{"formula": "Na2LiInBr2Cl4", "sg": "P1, No. 1", "case": "+1.6% uniaxial strain along [100]", "xc": "DFT-PBEsol", "calculated Eg [eV]": 3.3}